Computed values

BaCaMo2O8 (I-4); DFT (r2SCAN); ρ 4.616 g/cm^3; average nearest-neighbor distance 1.915 Å; lattice constant a 5.449 Å; unit-cell parameter c 12.05 Å; average Ba-site bond length (8 nearest neighbors) 2.689 Å
HgZnSeTe (C2), ordered, space group P1, 50% unlike pairs; hybrid DFT (HSE06); ρ 6.761 g/cm^3; average nearest-neighbor distance 2.591 Å; lattice constant a 8.689 Å; lattice parameter b 12.28 Å; unit-cell parameter c 8.702 Å; conventional unit cell angle β 90.08 deg
Mo3Nb (Cmcm); DFT (r2SCAN); ρ 9.771 g/cm^3; average nearest-neighbor distance 2.748 Å; lattice constant a 6.377 Å; lattice parameter b 8.996 Å; unit-cell parameter c 4.512 Å; average Mo-site bond length (8 nearest neighbors) 2.758 Å
MoRu12 (Im-3), (001) in-plane biaxial strain of +1.5%; DFT (r2SCAN); ρ 11.56 g/cm^3; average nearest-neighbor distance 2.584 Å; min. Mo–1NN distance 2.638 Å; maximum distance from Mo to its first-shell neighbors 2.694 Å; ε⊥ (normal to the (001) plane) -1.198 %
Ta8In (I4/mmm); DFT (r2SCAN); ρ 15.58 g/cm^3; average nearest-neighbor distance 2.837 Å; lattice constant a 9.876 Å; unit-cell parameter c 3.414 Å; average Ta-site bond length (12 nearest neighbors) 3.017 Å
GeS2 (germanium disulfide) (P41212); hybrid DFT (HSE06); ρ 3.117 g/cm^3; average nearest-neighbor distance 2.201 Å; lattice constant a 5.933 Å; unit-cell parameter c 8.277 Å; average S-site bond length (2 nearest neighbors) 2.225 Å [expt.: GeS2 (β (low-temperature form)): density 2.99 g/cm³]
AuS (gold monosulfide) (Fm-3m); r²SCAN+D3(BJ); ρ 10.82 g/cm^3; average nearest-neighbor distance 2.600 Å; lattice constant a 5.200 Å; smallest separation between any gold atom and another atom 2.600 Å
ordered CuS0.5Te0.5 (I-42d); DFT (r2SCAN); ρ 5.739 g/cm^3; average nearest-neighbor distance 2.312 Å; lattice constant a 5.500 Å; unit-cell parameter c 10.97 Å; average Cu-site bond length (2 nearest neighbors) 2.233 Å
NbFe2 (Fd-3m), AFM, alternating (001) planes; DFT (PBEsol); ρ 9.173 g/cm^3; average nearest-neighbor distance 2.486 Å
half-Heusler TiCoAs (F-43m); DFT (PBEsol); ρ 7.107 g/cm^3; average nearest-neighbor distance 2.398 Å; lattice constant a 5.538 Å; average As-site bond length (4 nearest neighbors) 2.398 Å
HgHF (P4/nmm); DFT (r2SCAN); ρ 9.968 g/cm^3; average nearest-neighbor distance 2.251 Å; lattice constant a 3.839 Å; unit-cell parameter c 4.987 Å; average Hg-site bond length (8 nearest neighbors) 2.300 Å
TiMo3Al8 (Pm); DFT (r2SCAN); ρ 4.900 g/cm^3; average nearest-neighbor distance 2.672 Å; lattice constant a 6.866 Å; lattice parameter b 2.801 Å; unit-cell parameter c 9.723 Å; conventional unit cell angle β 91.97 deg
B2 CaCd (Pm-3m); DFT (r2SCAN); ρ 4.555 g/cm^3; average nearest-neighbor distance 3.305 Å; lattice constant a 3.817 Å; smallest separation between any cadmium atom and another atom 3.305 Å [expt.: a = 3.83 Å (bcc)]
Ar (argon) (Fm-3m), 2 GPa; HSE06+D3; ρ 2.148 g/cm^3; average nearest-neighbor distance 3.522 Å; smallest separation between any argon atom and another atom 3.522 Å [expt.: Ar (solid, Fm-3m) at ambient pressure: density 1.65 g/cm³ (solid)]
InCoGaF6 (C2); hybrid DFT (HSE06); ρ 3.986 g/cm^3; lattice constant a 5.336 Å; lattice parameter b 9.205 Å; conventional unit cell angle β 90.10 deg; average Co-site bond length (4 nearest neighbors) 2.050 Å
Sn4C2AsSe (P-6m2); DFT (r2SCAN); ρ 7.204 g/cm^3; average nearest-neighbor distance 2.566 Å; lattice constant a 3.674 Å; unit-cell parameter c 12.88 Å; average Sn-site bond length (3 nearest neighbors) 2.490 Å
Mn3NiAl4 (C2/m); DFT (r2SCAN); ρ 5.187 g/cm^3; average nearest-neighbor distance 2.519 Å; lattice constant a 8.356 Å; lattice parameter b 6.129 Å; unit-cell parameter c 9.166 Å; conventional unit cell angle β 115.3 deg
V2Ni7 (C2/m); DFT (r2SCAN); ρ 8.535 g/cm^3; average nearest-neighbor distance 2.301 Å; lattice constant a 4.368 Å; lattice parameter b 8.024 Å; unit-cell parameter c 6.096 Å; conventional unit cell angle β 111.0 deg
CeCuO3 (R-3c); DFT (r2SCAN); ρ 7.316 g/cm^3; average nearest-neighbor distance 2.047 Å; lattice constant a 5.537 Å; unit-cell parameter c 12.91 Å; average Ce-site bond length (9 nearest neighbors) 2.559 Å
ZnBi (Pmma); rev-vdW-DF2; ρ 9.713 g/cm^3; average nearest-neighbor distance 2.876 Å; lattice constant a 5.268 Å; lattice parameter b 4.222 Å; unit-cell parameter c 8.436 Å; mean first-shell distance ⟨R⟩ for the Zn site 2.995 Å
Mg2RuAl (P63/mmc); DFT (r2SCAN); ρ 4.200 g/cm^3; average nearest-neighbor distance 2.668 Å; lattice constant a 4.330 Å; unit-cell parameter c 8.604 Å; average Al-site bond length (3 nearest neighbors) 2.500 Å
NbIrCuAl (P-43m); DFT (r2SCAN); ρ 10.44 g/cm^3; average nearest-neighbor distance 2.529 Å; lattice constant a 6.205 Å
Al2Se3 (aluminum selenide) (Imm2); hybrid DFT (HSE06); ρ 3.803 g/cm^3; average nearest-neighbor distance 2.361 Å; lattice constant a 3.846 Å; lattice parameter b 11.66 Å; unit-cell parameter c 5.665 Å; mean first-shell distance ⟨R⟩ for the Se site 2.404 Å [expt.: Al2Se3 (α): density 3.91 g/cm³]
C2Br6Zn (P21/c), 2 GPa; HSE06+D3; ρ 3.995 g/cm^3; average nearest-neighbor distance 1.932 Å; mean first-shell distance ⟨R⟩ for the Br site 1.935 Å